Simulation summary

AgPTe3 (C2/m) | DFT (PBE) | mean nearest-neighbor distance d_NN(Te) 2.569 Å